the reaction SiH4* → SiH3* + H* on Mo(111) by harmonic transition-state theory on r²SCAN+rVV10//rev-vdW-DF2 (remark: the same calculation in rev-vdW-DF2 missed its lab check on barriers; it probably has a faster way to split; no saddle was found on the path) → log10 of the reverse rate constant in s⁻¹ at 300 °C, per site at unit coverages -4.1, log10 of the reactive sticking coefficient at 300 °C 0.0